r²SCAN+rVV10 with HSE06 band edges run on alpha-GeSe [Pnma], Au on Ge's site (remark: a further charge may be stable; this method missed its lab check) finished: highest stable charge = 0.00 e